Simulation summary

* β-Sn3N4 [P6_3/m]: DFT-PBE (remark: doubtful) Hill shear modulus 34.80 GPa, modulus of elasticity (Hill average) 94.16 GPa, C11 142.4 GPa, C12 96.00 GPa, C13 62.83 GPa, C33 240.8 GPa [experimental value: Sn3N4 (γ, spinel, Fd-3m): shear modulus = 64 GPa (nanoindentation)]
* BaCaTi2O6 [P4/mmm], (001) in-plane biaxial strain of +1.5%: DFT-PBEsol average volume per atom 12.3 Å3/atom